DFT results

crystal; space group; functional; result
Ba3In2MoO9; P-3m1, #164; r2SCAN; "calculated density 6.77 g/cm³; formation energy ΔE_cp relative to the most competing phases 8 meV/atom; cohesive energy 5.34 eV per atom"
TaPt2Cu; I4/mmm; PBE; average volume per atom 15.1 Å^3/atom
Ba3TiO5; Amm2; HSE06; calculated E_g (direct) 3.54 eV
K3TaSe4; I-43m, #217; r2SCAN; "calculated density 3.92 g/cm³; formation energy ΔE_cp relative to the most competing phases 14 meV/atom; cohesive energy 3.90 eV per atom"
SrMo2N2; P-3m1; linear response in PBEsol; EPC constant λ 0.37
ilmenite-type MgGeO3; -; the Bethe-Salpeter equation (on r²SCAN's bands); "BSE binding energy of the lowest singlet exciton 0.420 eV; energy of the first bright exciton relative to the lowest singlet exciton 0.000 meV"
Sb2O3; P21/m, #11; r²SCAN+rVV10; magnetic moment per atom 0.00 μ_B/atom
Ca3Au4Ga7; Immm, #71; r2SCAN; "calculated density 8.49 g/cm³; formation energy ΔE_cp relative to the most competing phases 42 meV/atom; cohesive energy 3.40 eV per atom; DOS(E_F) 0.33 per eV per atom"